Computed values

We ran transition-state theory on rev-vdW-DF2//r2SCAN+rVV10 on the reaction BuPO3H2 → C4H10O3P* + H* (by C-H scission; BuPO3H2 = butylphosphonic acid) on clean (110) facet of Mo (1.12 nm² surface unit cell, gas-phase pressure of 10 Pa) (remark: this method missed its lab check on sticking probabilities; assumes that the H is carried off; with estimated vibrations) and found that its log10 of the net rate per site in s⁻¹ at 150 °C, for this reaction in the absence of competing ones is 4.3, its log10 of the net rate per site in s⁻¹ at 250 °C, for this reaction in the absence of competing ones is 4.3, its log10 of the net rate per site in s⁻¹ at 350 °C, for this reaction in the absence of competing ones is 4.3 and its log10 of the net rate per site in s⁻¹ at 450 °C, for this reaction in the absence of competing ones is 4.2.

When the reaction O-H* + Ru(tmm)(CO)3 → O-Ru(CO)3(tmm·H)* (Ru(tmm)(CO)3 = tricarbonyl(trimethylenemethane)ruthenium) at a full inhibitor layer of butylphosphonic acid (bound by BuPO3H2 + OH* → PC4H10O3* + H2O; 3.4 per nm²), less one molecule per cell, on a-TiO2 with an OH site density of 4.1 sites/nm² (1.46 nm² surface unit cell, gas-phase pressure of 10 Pa) is calculated with transition-state theory on r2SCAN+rVV10 (remark: not checked against measurements; a higher saddle may lie on the way; a lower path may exist; from a constrained structure, not a true saddle; one patch of a glass that a learned potential made; the product can fall back, so it assumes a further step that takes 1 s; the reference layer relaxed to a lower form; with estimated vibrations), the log10 of the net rate per site in s⁻¹ at 150 °C, for this reaction in the absence of competing ones is -29.6, the log10 of the net rate per site in s⁻¹ at 250 °C, for this reaction in the absence of competing ones is -26.5 and the log10 of the net rate per site in s⁻¹ at 350 °C, for this reaction in the absence of competing ones is -24.5.

When the reaction HfI4 → HfI3* + I* at a full inhibitor layer of butanal (bound by butanal → C4H7O* + ½ H2; 3.8 per nm²), less one molecule per cell, on bare Ru(0001) (1.57 nm² cell, gas at 10 Pa) is calculated with transition-state theory on r2SCAN+rVV10 (remark: not checked against measurements; from a constrained structure, not a true saddle; the inhibitors move aside, over an unknown barrier; with estimated vibrations), the log10 of the net rate per site in s⁻¹ at 150 °C, for this reaction in the absence of competing ones is 4.0, the log10 of the net rate per site in s⁻¹ at 250 °C, for this reaction in the absence of competing ones is 3.9 and the log10 of the net rate per site in s⁻¹ at 350 °C, for this reaction in the absence of competing ones is 3.9.

We ran transition-state theory on rev-vdW-DF2//r2SCAN+rVV10 on the reaction [C2F3O2]* + Ru(EtCp)2 → EtCp* + [C2F3O2]Ru(EtCp) (Ru(EtCp)2 = bis(ethylcyclopentadienyl)ruthenium) at a full inhibitor layer of CF3COOH (bound by CF3COOH + OH* → C2O2F3* + H2O; 3.4 per nm²), less one molecule per cell, on amorphous SiO2 with 4.1 OH per nm² (1.45 nm² cell, gas at 10 Pa) (remark: not checked against measurements; a higher saddle may lie on the way; from a constrained structure, not a true saddle; one patch of a glass that a learned potential made; the by-product is still bonded; the separated products may be too high; the slab has a lower form; with estimated vibrations) and found that its log10 of the net rate per site in s⁻¹ at 150 °C, for this reaction in the absence of competing ones is -27.5, its log10 of the net rate per site in s⁻¹ at 250 °C, for this reaction in the absence of competing ones is -22.0 and its log10 of the net rate per site in s⁻¹ at 350 °C, for this reaction in the absence of competing ones is -18.9.

We ran transition-state theory on r2SCAN+rVV10 on the reaction O-H* + Hf(MeCp)2Me(OMe) → O-Hf(MeCp)2(OMe)* + CH4 (Hf(MeCp)2Me(OMe) = methoxo(methyl)bis(methylcyclopentadienyl)hafnium) on amorphous Ta2O5 with 4.7 OH per nm² (1.27 nm² cell, gas at 10 Pa) (remark: this method missed its lab check on sticking probabilities; one patch of a glass that a learned potential made; the adsorbed molecule has a nearly broken bond; the slab has a lower form) and found that its log10 of the net rate per site in s⁻¹ at 150 °C, for this reaction in the absence of competing ones is 4.1, its log10 of the net rate per site in s⁻¹ at 250 °C, for this reaction in the absence of competing ones is 4.1, its log10 of the net rate per site in s⁻¹ at 350 °C, for this reaction in the absence of competing ones is 4.0 and its log10 of the net rate per site in s⁻¹ at 450 °C, for this reaction in the absence of competing ones is 3.7.

When the reaction aniline → C6H7N(H)* (in which the surface's O-H bond parts, with what it took from the surface in brackets) on amorphous MoO3 with 4.1 OH per nm² (a model of molybdenum's native oxide) (1.46 nm² cell, gas at 10 Pa) is calculated with transition-state theory on HSE06-D3(BJ)//r2SCAN+rVV10 (remark: r2SCAN+rVV10 missed its lab check on sticking probabilities; an electron probably moves on adsorption; no saddle was found; one patch of a glass that a learned potential made; the adsorbed molecule is an ion; the product can fall back, so it assumes a further step that takes 1 s), the log10 of the net rate per site in s⁻¹ at 150 °C, for this reaction in the absence of competing ones is -1.7, the log10 of the net rate per site in s⁻¹ at 250 °C, for this reaction in the absence of competing ones is -4.0, the log10 of the net rate per site in s⁻¹ at 350 °C, for this reaction in the absence of competing ones is -5.6 and the log10 of the net rate per site in s⁻¹ at 450 °C, for this reaction in the absence of competing ones is -6.8.

When the reaction [C2H5O]* + MoO2Cl2 → Cl* + [C2H5O]MoO2Cl at a full inhibitor layer of ethanol (bound by EtOH → C2H5O* + ½ H2; 4.7 per nm²) on clean (111) facet of Cu (1.48 nm² surface unit cell, gas-phase pressure of 10 Pa) is calculated with transition-state theory on rev-vdW-DF2//r2SCAN+rVV10 (remark: not checked against measurements; a higher saddle may lie on the way; with estimated vibrations), the log10 of the net rate per site in s⁻¹ at 250 °C, for this reaction in the absence of competing ones is 4.2, the log10 of the net rate per site in s⁻¹ at 400 °C, for this reaction in the absence of competing ones is 4.0 and the log10 of the net rate per site in s⁻¹ at 550 °C, for this reaction in the absence of competing ones is 3.6.

When the reaction [C6H5N]H* + Mo(NMe2)4 → [C6H5N]Mo(NMe2)3* + HNMe2 (Mo(NMe2)4 = tetrakis(dimethylamido)molybdenum) at a full inhibitor layer of aniline (bound by aniline + OH* → C6H6N* + H2O; 4.5 per nm²) on amorphous Al2O3 with 7.2 OH per nm² (1.11 nm² cell, gas at 10 Pa) is calculated with transition-state theory on HSE06-D3(BJ)//r2SCAN+rVV10 (remark: not checked against measurements; from a constrained structure, not a true saddle; one patch of a glass that a learned potential made; the final products' energy is unknown; the slab has a lower form; with estimated vibrations), the log10 of the net rate per site in s⁻¹ at 150 °C, for this reaction in the absence of competing ones is -75.3, the log10 of the net rate per site in s⁻¹ at 250 °C, for this reaction in the absence of competing ones is -62.0 and the log10 of the net rate per site in s⁻¹ at 350 °C, for this reaction in the absence of competing ones is -52.9.

We ran transition-state theory on rev-vdW-DF2//r2SCAN+rVV10 on the reaction Ge2H6 → GeH2(GeH3)* + H* on bare Si0.5Ge0.5(100), with buckled dimers (p(2×2)) (1.22 nm² cell, gas at 10 Pa) (remark: this method missed its lab check on sticking probabilities; a lower path may exist; one random arrangement of the alloy; the product can fall back, so it assumes a further step that takes 1 s) and found that its log10 of the net rate per site in s⁻¹ at 150 °C, for this reaction in the absence of competing ones is 3.4, its log10 of the net rate per site in s⁻¹ at 250 °C, for this reaction in the absence of competing ones is 2.7, its log10 of the net rate per site in s⁻¹ at 350 °C, for this reaction in the absence of competing ones is 1.2 and its log10 of the net rate per site in s⁻¹ at 450 °C, for this reaction in the absence of competing ones is -0.6.

When the reaction Si-H* + aniline → Si-NHPh* + H2 on Si(110), with one H on each top Si atom (1.25 nm² cell, gas at 10 Pa) is calculated with transition-state theory on optB88-vdW//r2SCAN+rVV10 (remark: r2SCAN+rVV10 missed its lab check on sticking probabilities; with estimated vibrations), the log10 of the net rate per site in s⁻¹ at 150 °C, for this reaction in the absence of competing ones is -19.3, the log10 of the net rate per site in s⁻¹ at 250 °C, for this reaction in the absence of competing ones is -15.8, the log10 of the net rate per site in s⁻¹ at 350 °C, for this reaction in the absence of competing ones is -13.4 and the log10 of the net rate per site in s⁻¹ at 450 °C, for this reaction in the absence of competing ones is -11.6.

When the reaction [C11H19O2]* + Mo(CO)6 → [C11H19O2]Mo(CO)5* + CO at a full inhibitor layer of 2,2,6,6-tetramethyl-3,5-heptanedione (enol) (bound by Hthd + NH2* → C11H19O2* + NH3; 1.7 per nm²), less one molecule per cell, on a-Si3N4 surface bearing 4.3 NH2 groups and 4.3 NH groups per nm² (1.16 nm² surface unit cell, gas-phase pressure of 10 Pa) is calculated with transition-state theory on ωB97M-V//r2SCAN+rVV10 (remark: not checked against measurements; its edge-sharing tetrahedra may be unusually reactive; one patch of a glass that a learned potential made; the reference layer relaxed to a lower form; the slab has a lower form; with estimated vibrations), the log10 of the net rate per site in s⁻¹ at 150 °C, for this reaction in the absence of competing ones is -12.9, the log10 of the net rate per site in s⁻¹ at 250 °C, for this reaction in the absence of competing ones is -10.5 and the log10 of the net rate per site in s⁻¹ at 350 °C, for this reaction in the absence of competing ones is -8.9.

We ran transition-state theory on rev-vdW-DF2//r2SCAN+rVV10 on the reaction Mo(MeCp)(CO)2(NO) → Mo(MeCp)(CO)2(NO)* (between the inhibitors; Mo(MeCp)(CO)2(NO) = dicarbonyl(methylcyclopentadienyl)(nitrosyl)molybdenum) at a full inhibitor layer of acetylacetone (enol) (bound by Hacac → C5H7O2* + ½ H2; 3.4 per nm²), less one molecule per cell, on TiN(100) (clean surface) (1.78 nm² surface unit cell, gas-phase pressure of 10 Pa) (remark: not checked against measurements; from a constrained structure, not a true saddle; the top may be a constrained point on the way into the layer; with estimated vibrations) and found that its log10 of the net rate per site in s⁻¹ at 150 °C, for this reaction in the absence of competing ones is -7.0, its log10 of the net rate per site in s⁻¹ at 250 °C, for this reaction in the absence of competing ones is -6.9 and its log10 of the net rate per site in s⁻¹ at 350 °C, for this reaction in the absence of competing ones is -8.3.

We ran transition-state theory on r2SCAN+rVV10 on the reaction Hacac → acac* + H* (by O-H scission; Hacac = acetylacetone (enol)) on amorphous WO3 with an OH density of 4.1 nm⁻², as a model of native W oxide (1.46 nm² surface unit cell, gas-phase pressure of 10 Pa) (remark: this method missed its lab check on sticking probabilities; from a constrained structure, not a true saddle; one patch of a glass that a learned potential made; the product can fall back, so it assumes a further step that takes 1 s; with estimated vibrations) and found that its log10 of the net rate per site in s⁻¹ at 150 °C, for this reaction in the absence of competing ones is 0.0, its log10 of the net rate per site in s⁻¹ at 250 °C, for this reaction in the absence of competing ones is -2.8, its log10 of the net rate per site in s⁻¹ at 350 °C, for this reaction in the absence of competing ones is -4.7 and its log10 of the net rate per site in s⁻¹ at 450 °C, for this reaction in the absence of competing ones is -6.1.

When the reaction O-H* + MoO2Cl2 → O-MoO2Cl* + HCl at a full inhibitor layer of trimethoxy(propyl)silane (bound by Si(nPr)(OMe)3 + H* → SiC5H13O2* + CH4O; 2.5 per nm²), less one molecule per cell, on amorphous HfO2 with 6.7 OH per nm² (1.19 nm² cell, gas at 10 Pa) is calculated with transition-state theory on r2SCAN+rVV10 (remark: not checked against measurements; an unconfirmed saddle; one patch of a glass that a learned potential made; the separated products may be too high; with estimated vibrations), the log10 of the net rate per site in s⁻¹ at 250 °C, for this reaction in the absence of competing ones is 4.2, the log10 of the net rate per site in s⁻¹ at 400 °C, for this reaction in the absence of competing ones is 4.1 and the log10 of the net rate per site in s⁻¹ at 550 °C, for this reaction in the absence of competing ones is 3.9.

We ran transition-state theory on r2SCAN+rVV10 on the reaction HfCp(OMe)3 → C8H13HfO3* + H* (by C-H scission; HfCp(OMe)3 = (cyclopentadienyl)trimethoxohafnium) at a full inhibitor layer of butanethiol (bound by BuSH → C4H9* + S* + ½ H2; 2.7 per nm²), less one molecule per cell, on bare W(110) (1.48 nm² cell, gas at 10 Pa) (remark: not checked against measurements; assumes that the H is carried off; with estimated vibrations) and found that its log10 of the net rate per site in s⁻¹ at 150 °C, for this reaction in the absence of competing ones is 4.1, its log10 of the net rate per site in s⁻¹ at 250 °C, for this reaction in the absence of competing ones is 4.1 and its log10 of the net rate per site in s⁻¹ at 350 °C, for this reaction in the absence of competing ones is 3.2.

We ran transition-state theory on optB88-vdW//r2SCAN+rVV10 on the reaction SiHCl3 → SiHCl2* + Cl* on bare Ge(100) in the p(2×2) buckled-dimer reconstruction (1.28 nm² surface unit cell, gas-phase pressure of 10 Pa) (remark: r2SCAN+rVV10 missed its lab check on sticking probabilities; a lower path may exist; the product can fall back, so it assumes a further step that takes 1 s) and found that its log10 of the net rate per site in s⁻¹ at 150 °C, for this reaction in the absence of competing ones is 0.0, its log10 of the net rate per site in s⁻¹ at 250 °C, for this reaction in the absence of competing ones is 0.0, its log10 of the net rate per site in s⁻¹ at 350 °C, for this reaction in the absence of competing ones is -0.7 and its log10 of the net rate per site in s⁻¹ at 450 °C, for this reaction in the absence of competing ones is -2.1.

When the reaction O-H* + HfCl4 → O-HfCl3* + HCl at a full inhibitor layer of acetylacetone (enol) (bound by Hacac + OH* → C5H7O2* + H2O; 3.0 per nm²), less one molecule per cell, on monoclinic ZrO2(-111), hydroxylated (4.5 bridging OH per nm²) (1.33 nm² surface unit cell, gas-phase pressure of 10 Pa) is calculated with transition-state theory on optB88-vdW//r2SCAN+rVV10 (remark: not checked against measurements; a lower path may exist; from a constrained structure, not a true saddle; the reference layer relaxed to a lower form; the top may be a constrained point on the way into the layer; with estimated vibrations), the log10 of the net rate per site in s⁻¹ at 150 °C, for this reaction in the absence of competing ones is 4.1, the log10 of the net rate per site in s⁻¹ at 250 °C, for this reaction in the absence of competing ones is 4.1 and the log10 of the net rate per site in s⁻¹ at 350 °C, for this reaction in the absence of competing ones is 4.1.

When the reaction O-H* + Ru(EtCp)2 → O-Ru(EtCp)* + EtCpH (Ru(EtCp)2 = bis(ethylcyclopentadienyl)ruthenium) on w-CoO(0001) with a bridging OH density of 5.7 × 10¹⁴ cm⁻² (Co native oxide model) (1.40 nm² surface unit cell, gas-phase pressure of 10 Pa) is calculated with transition-state theory on optB88-vdW//r2SCAN+rVV10 (remark: r2SCAN+rVV10 missed its lab check on sticking probabilities; this method nearly closes the oxide's gap), the log10 of the net rate per site in s⁻¹ at 150 °C, for this reaction in the absence of competing ones is -7.5, the log10 of the net rate per site in s⁻¹ at 250 °C, for this reaction in the absence of competing ones is -6.2, the log10 of the net rate per site in s⁻¹ at 350 °C, for this reaction in the absence of competing ones is -5.4 and the log10 of the net rate per site in s⁻¹ at 450 °C, for this reaction in the absence of competing ones is -4.7.